crystal	symmetry	system	functional	remark	result
CaYZn4	Immm	neutral Y interstitial, 24-atom cell, from the pure elements	HSE06 hybrid DFT	doubtful: it includes the strain energy of another functional's geometry	defect formation energy 2.4 eV
MgAg3In3	R-3	(10-11) surface, 12.7 Å film	r2SCAN+SOC	-	work function 4.1 eV
SnAg5Au6	No. 12	(010) surface, 8.7 Å thick film	DFT (PBEsol)	-	surface energy 1.1 J/m²
BiY2LaTe2	No. 12	-	PET-OMAD-S (machine-learned potential)	-	bulk elastic modulus 61 GPa